As on the Si site at the (101) twin boundary in MnP-type NiSi, substituting for Si 1.8 Å from the boundary plane, one solute atom per 1.01 nm² by DFT-r2SCAN (remark: not checked against measurements) -> impurity segregation energy with respect to a substitutional lattice site in bulk NiSi (negative if bound) -0.18 eV